MgTiSe3 [Cm]
functional: MACE-MPA-0 (machine-learned potential)
V/N: 23.0 Å^3/atom

Au-Cu-Sn compound AuCuSn2 [#164], -1.5% axial strain in the [1-100] direction
functional: PBE
V/N: 21.4 Å^3/atom